When TiNi$_2$Zn$_3$ in P4/mmm is calculated with AM05, the calculated band gap is 0.00 eV.